## TiAl₃O₆ (space group No. 146)
PW91 results
density of states N(E) averaged over approximately EF ± 0.2 eV: 0.447 states/eV per atom
spin polarization near the Fermi level: 100 %
largest on-site spin moment: 0.785 μB